Simulation summary

When Zr interface diffusion at the Cu(111) ∥ TaN(0001) CSL interface (WC-type TaN, Ta termination) (coincidence-site match of 4:3 surface cells, θ = 30°, TaN strain -0.6%, -0.6%) is calculated with PBEsol (remark: the same calculation in r2SCAN missed its lab check; an idealized interface), the Zr–V pair migration energy along [-101] (Cu sites) is 0.84 eV and the Zr–V pair migration energy along [1-21] (Cu sites) is 0.84 eV.